DFT results

Compound & Space group & System & Functional & Remark & Result & lab value \\
\hline
monoclinic F2OSn2 & C2/m, No. 12 & gap: G0W0, wavelength: 589, thickness: 500 & r2SCAN with independent particles and G0W0's gap, where absorption reaches 1 per μm & by direct transitions alone, 0.12 eV above the indirect gap & photon energy at which absorption reaches 1 per μm 4.50 eV & - \\
Ba2ThPoO6 & R-3 & - & DD-r2SCANH with spin-orbit coupling & - & excess of the least direct gap over the band gap by DD-r2SCANH 0.00 eV & - \\
cubic Al3Au2Ga & Pn-3m, No. 224 & wavelength: 633, thickness: 10 & PBEsol, from the optical spectrum & - & plasma energy of the free electrons 7.44 eV & - \\
cubic Be2MnRh & Fm-3m, No. 225 & - & PBEsol & - & mean spin polarisation of a current that phonons alone scatter 43 %; largest spin polarisation along any direction of a current that phonons alone scatter 43 %; size of the mean spin polarisation of a current that phonons alone scatter 43 %; phonon-limited resistivity at 300 K along the best direction 5.90 μΩ cm & - \\
rhombohedral As2CdTe5Tl2 & R3m, No. 160 & - & HSE06 with spin-orbit coupling & - & excess of the least direct gap over the band gap with spin-orbit coupling in HSE06 0.17 eV; valley splitting of the valence edge in HSE06 97 meV & - \\
orthorhombic PbS & Pnma, No. 62 & - & HSE06 & - & computed band gap 1.69 eV & PbS (Fm-3m): band gap = 0.41 eV (bulk) \\
triclinic Ga4P4S13Se3 & P1, No. 1 & - & r2SCAN+rVV10 & - & volume 24.0 Å³/atom & - \\
monoclinic B2GdNdO6 & P21/m, No. 11 & - & r2SCAN & 4f moments left out; the magnetic order is undecided & largest atomic moment 6.88 μB; magnetisation 0.00 T; lead of parallel spins over the best other order 0.0 meV per magnetic atom & - \\